Calculated properties

When a Pca2_1 HfO2 (011) slab in vacuum (8 cation layers) (polar axis along c, 1×2 cell, F⁻ adsorption on the positive face and F-for-O substitution on the negative face, 3 of each per 74 Å² cell) is calculated with r²SCAN on r²SCAN+rVV10 geometries (remark: not checked against measurements; includes the effect of the field from its faces' net charge; it may have no barrier to the lower form; only metastable), the slab excess energy over the bulk crystal and isolated HF and H2O at 0 K, divided by the combined area of both faces is 0.789 J m-2 and the ΔE vs. bulk m-phase (P21/c) and free HF and H2O at 0 K is 290.4 meV per cation.

When a vacuum-separated ZrO2 (100) slab containing 8 cation planes and constructed from the tetragonal structure (space group P42/nmc) (Miller indices referred to a 3.6 × 3.6 × 5.2 Å cell, under -3% biaxial strain, clean surfaces) is calculated with HSE06 on r²SCAN+rVV10 geometries (remark: not checked against measurements; the film left that phase as it relaxed, and what it became depends on the search), the (E_slab − N·E_bulk)/(2A), with E_bulk at the same strain as the slab is 1.126 J m-2, the energy with respect to strain-free monoclinic bulk (P21/c) is 459.2 meV per cation and the unsigned vacuum potential jump ΔV_vac between opposite faces is 0.01 eV.